Simulation summary

| crystal | space group | system | theory | result |
|---|---|---|---|---|
| Pb₄Ag₃ZnBa₄ | Imm2 | - | SevenNet-l3i5 (machine-learned potential) | atomic volume 34.6 Å³/atom |
| AuYO | P4/nmm | Ta incorporated on the Y sublattice, 1 of 8 replaced | HSE06 hybrid DFT | ΔE_sub 3.36 eV |
| Sc₄S | R3̄m | - | PET-MAD-S 1.6 (machine-learned potential) | shear modulus (VRH average) 30.60 GPa; Hill Young's modulus E_H 79.03 GPa; stiffness matrix element C11 122.9 GPa; stiffness matrix element C12 30.72 GPa; stiffness matrix element C13 33.99 GPa; stiffness matrix element C33 125.5 GPa |
| (100)-oriented Ta₂HfGe₂ surface | P4/mbm | 6.9 Å slab | DFT (PBEsol) | average DOS within approximately ±0.2 eV of the Fermi level 0.890 states/eV per atom |